Simulation summary

1. bcc-W Σ11[1-10](113) STGB with B impurities, solute coverage 1.0 atoms/nm²: RPBE (remark: the same calculation in r2SCAN missed its lab check) impurity segregation energy at its preferred segregation site, relative to its preferred site in bulk tungsten (negative if bound) -4.12 eV